Simulation summary

compound	functional	remark	reaction energy E_rxn, non-interacting separate adsorbates [eV]
the reaction Sc(cyclo[C(CH2)CHCHCHCH])(MeCp)2* → Sc(MeCp)2* + cyclo[C(CH2)CHCHCHCH]* on Al/Sc-terminated Al3Sc(111)	rev-vdW-DF2	this method puts whole depositions too far uphill; a bond is so stretched that an adsorbate may be little more than its pieces	-0.37